Calculated properties

Q: What does LDA give for the (11-20) surface of wurtzite aluminium arsenide in P63mc, no. 186 (d_slab = 18.0 Å)?
A: The specific surface energy is 0.84 J/m².

Q: What does EAM (force field) give for the (11-20) surface of Co3PdNi2 in P-6m2, no. 187 (d_slab = 5.1 Å)?
A: The specific surface energy is 1.99 J/m².

Q: What does HSE06 give for SnGe2Si3C2 in Pm, no. 6 (remark: doubtful: it includes the strain energy of another functional's geometry)?
A: The enthalpy of formation is 0.68 eV atom⁻¹.

Task: estimate the r²SCAN+rVV10 result for RbTiSe2 in C2/c, no. 15.
Answer: net magnetization 0.25 μ_B/atom